Simulation summary

r2SCAN+rVV10 gives the (101) surface of Hg2BeTe3 (Cc) a semilocal ionisation energy of 5.13 eV and a semilocal electron affinity of 4.38 eV.
r2SCAN gives intermetallic PtTl$_3$ (P6$_3$22, No. 182) a volume of 28 Å³ per atom.
r2SCAN+D4 predicts that PrIrCl (praseodymium iridium chloride) (R$\bar{3}$m, No. 166) has a shear modulus of 20 GPa and a Young's modulus of 51 GPa.
PBEsol predicts that intermetallic Y$_2$Ni$_2$In (Cmmm, No. 65) has a volume of 20 Å³ per atom.
r2SCAN+rVV10, for its lowest face gives InSbTe$_2$ (R3m, No. 160) a surface energy of 0.26 J/m².
RPBE predicts that an intermetallic CsCdBi(001) slab (P4/nmm, No. 129) has a surface energy of 0.0 J/m².
PET-MAD corrected by r2SCAN predicts that NbGeSb (P4/nmm, No. 129) (temperature: 1200) has a difference between the largest and the smallest expansion along the cell's axes, from 300 K to 1200 K, in dynamics under a potential corrected by DFT of 0.2 10⁻⁶/K.
r2SCAN predicts that CaLa$_2$Se$_4$ (calcium lanthanum selenide) (I$\bar{4}$2d, No. 122) has a computed least direct gap of 2.25 eV.
r2SCAN gives Ca$_6$SnO$_8$ (calcium tin oxide) (Fm$\bar{3}$m, No. 225) a magnetic moment of 0.0 μB per atom.
DD-RSH-CAM with spin-orbit coupling predicts that TlHfF$_5$ (thallium hafnium fluoride) (P2$_1$/c, No. 14) has a computed band gap of 7.3 eV.
r2SCAN gives NiBe (Pm-3m) a bulk modulus of 199 GPa.
DD-r2SCANH with spin-orbit coupling gives ordered Hg$_{0.25}$Cd$_{0.75}$Te (P$\bar{4}$3m, No. 215) an excess of the least direct gap over the band gap by DD-r2SCANH of 0.00 eV.
r2SCAN predicts that Mg3ZnS4 (Pmn21) has a computed least direct gap of 3.77 eV.
r2SCAN, against HSE06's band edges gives a Cr atom occupying a Ge lattice site in chalcopyrite magnesium germanium arsenide a defect's acceptor level, above the valence-band top of 0.94 eV and a defect's deepest level, from the nearer band edge of 0.57 eV.
r2SCAN+rVV10 gives the Cu interstitial in MgHg$_2$Se$_3$ (magnesium mercury selenide) (Imm2, No. 44) (remark: may include the filling of a band) a binding energy of one added Cu atom of -1.27 eV.
r2SCAN predicts that gadolinium indate (P6$_3$cm, No. 185) has a bulk modulus of 154 GPa.
a hydrogen-like model (on r2SCAN's band mass) gives a Sb atom occupying a Ti lattice site in layered perovskite strontium orthotitanate (remark: a hydrogen-like estimate) a defect's donor level, below the conduction-band bottom of 0.00 eV and a defect's deepest level, from the nearer band edge of 0.00 eV.
r2SCAN gives intermetallic Li$_3$Cu$_3$Al$_2$ (R3m, No. 160) a formation energy of -0.2 eV per atom.
r2SCAN gives intermetallic YFe (Cmcm, No. 63) a largest atomic moment of 2.69 μB, a magnetisation of 0.00 T, a size of the spin polarisation at Fermi level of 0.00 % and a lead of parallel spins over the best other order of -66 meV per magnetic atom.
r2SCAN gives C15 ScCo$_2$ a magnetic moment of 0.7 μB per atom.
r2SCAN gives LuNbSi (lutetium niobium silicide) (P4/nmm, No. 129) a shear modulus of 52 GPa and a Young's modulus of 135 GPa.
r2SCAN gives La3Ni2Si3 (Cmcm) a bulk modulus of 65 GPa.
HSE06+D3 predicts that MgInBr3 (Pnma) has a computed least direct gap of 2.81 eV, a computed band gap with spin-orbit coupling of 2.30 eV, a density of 4.61 g/cm³ and an energy above competing phases of 0 meV/atom.
r2SCAN+rVV10 predicts that a discandium carbide(01$\bar{1}$3) slab (P$\bar{3}$m1, No. 164) has a surface energy of 1.4 J/m².
r2SCAN gives an intermetallic LaMg$_2$Cu$_9$(10$\bar{1}$0) slab (P6$_3$/mmc, No. 194) a surface energy of 1.3 J/m².
r2SCAN predicts that a neutral Zn vacancy in wurtzite-derived Zn$_2$PN$_3$ (Zn-rich) has a formation energy of 4.6 eV.
the RPA on parting layers (on PBEsol's orbitals, with r2SCAN+rVV10's spacing and relaxation) predicts that SnGeSe2 (Pmc21) has an exfoliation energy by the RPA of 31.7 meV/Å².
r2SCAN gives AlCrO$_3$ (aluminum chromium oxide) (P2$_1$/m, No. 11) a largest atomic moment of 2.41 μB, a magnetisation of 0.00 T and a lead of parallel spins over the best other order of -11 meV per magnetic atom.
r2SCAN+U gives Bi$_7$Cu$_{16}$SeO$_{32}$ (C2, No. 5) (remark: the magnetic order is undecided) a largest atomic moment of 0.64 μB, a magnetisation of 0.05 T, a size of the spin polarisation at Fermi level of 84 % and a lead of parallel spins over the best other order of -4 meV per magnetic atom.
the study of doping limits (r2SCAN, against HSE06's band edges) gives Sr2SiO4 (Pnma) a p-type doping limit above the valence-band top of 0.50 eV and a n-type doping limit below the conduction-band bottom of -0.28 eV.
the study of adsorption in BEEF-vdW (on RPBE's structures) predicts that an intermetallic SmZn$_2$Ga$_2$(001) slab (I4/mmm, No. 139) has a spread of the adsorption energy of C over BEEF-vdW's ensemble of 0.28 eV.
PBEsol predicts that an intermetallic Ca$_3$Pd$_2$(10$\bar{1}$0) slab (R$\bar{3}$, No. 148) has a work function of 3.0 eV.